{"compound": "Ti3Pd2Zn", "space_group": "P4mm, tetragonal", "method": "HSE06", "magnetic moment [μ_B/atom]": 0.2}